Calculated properties

At the PBEsol level, Cu2Sb-type manganese aluminum germanide shows a total magnetic moment per atom of 0.61 μB per atom. As measured, MnAlGe (P4/nmm) has a saturation moment per atom of 0.567 μB (Cu2Sb type).
According to MS2, a (11-20)-oriented surface of hcp elemental iron (space group P63/mmc, no. 194) (7.3 Å thick film) (remark: doubtful) has an electron work function of 4.65 eV. In experiments on Fe (α), the work function is 4.5 eV (Richardson value, thermionic emission).
At the PBE+D3(BJ) level, ordered Mg0.5Cd0.5S0.5Se0.5 (space group P3m1, no. 156) shows a ΔEf of -0.99 eV atom⁻¹.
According to WC, a neutral Si vacancy (next to 3 Mo, 5 Si, 1 Ta and 1 W) in MoWTaSi6 (space group Fmm2, no. 42) (pure-element reservoirs, 27-atom supercell) (remark: doubtful: it includes the strain energy of another functional's geometry) has an energy of formation of 3.11 eV.
At the PBEsol level, a (110) slab of LiAlF4 (lithium aluminum tetrafluoride) (ca. 9 Å thick, outermost fluorine exchanged for chlorine) shows an avg. NN distance rNN of 1.772 Å, a z_max − z_min of the atomic positions of 9.584 Å and a nearest-neighbor distance between a substituted site and the rest of the film of 2.107 Å.
According to r2SCAN, the (001) surface of rock-salt BaO (space group Fm-3m) (8.4 Å film) has a calculated E_gap of 2.42 eV. In the lab, bulk BaO (rocksalt, Fm-3m) shows a band gap of 4.0 eV.
At the r2SCAN level, a neutral Ge vacancy in RuPd2NiGe2 (space group P-4m2) (24-atom cell) shows a DOS near EF (about ±0.4 eV) of 0.676 states/eV per atom.
According to SevenNet-0 (machine-learned potential), a neutral Mo vacancy in MoTaS3Se (space group P3m1, no. 156) (pure-element reservoirs, 24-atom supercell) (remark: doubtful: it includes the strain energy of another functional's geometry) has an energy of formation of 5.36 eV.